Simulation summary

formula, system, functional, remark, CBM depth below vacuum [eV]
SnTe, sheet, GGA-PBE, -, 3.80
ZrHfN2Br2, 2D slab, LDA, doubtful, 4.60
GeSe, "sheet, +1.6% uniaxial strain in its plane, at right angles to a shortest lattice vector", GGA-PBE, doubtful, 3.83
MnPO3, 2D slab, HSE06, not the ground state, 3.77
WSSe, 2D slab, r²SCAN, doubtful, 4.18
CuTe2Cl, 2D slab, r²SCAN, -, 4.12
Sb2Te2Se, sheet, revPBE, -, 3.92
MoWSeS2Te, "2D slab, -0.8% uniaxial strain along the shortest lattice vector", HSE06@PBE, doubtful, 4.13
ordered In0.5Ga0.5Se, "2D slab, +1.6% uniaxial strain along the shortest lattice vector", LDA, doubtful, 4.37
SnGeO4, "sheet, -0.8% uniaxial strain along a shortest lattice vector", GGA-PBEsol, -, 5.45
PtSSe, "2D slab, biaxially strained in plane by +1.2%", HSE06@PBE, doubtful, 4.41
GeAsSe, "sheet, +1% biaxial strain in its plane", LDA, -, 4.12
ordered W0.5Mo0.5Te2, "2D slab, biaxially strained in plane by +2%", GGA-PBE, -, 3.94
GeSb2S2Te2, 2D slab, GGA-PBE, doubtful, 4.58
lead oxide PbO, 2D slab, HSE03, -, 1.80
Sb6STe8, "2D slab, biaxially strained in plane by +0.8%", TPSS, -, 4.40
ordered InSe0.5S0.5, 2D slab, optB88-vdW, -, 4.64
MgGeI4, 2D slab, HSE06, -, 3.06
ScAsSe2Te, 2D slab, r²SCAN, doubtful, 4.31
GeSb2Te4, sheet, GGA-PBE, doubtful, 4.25
GaSbSeTe2, 2D slab, GGA-PBE, doubtful, 4.97
SnSb2Te4, "2D slab, biaxially strained in plane by +0.75%", GGA-PBE, -, 4.40
tin oxide SnO, "2D slab, biaxially strained in plane by +2.4%", r²SCAN, -, 2.30
BiSbTe3, 2D slab, GGA-PBE, -, 4.44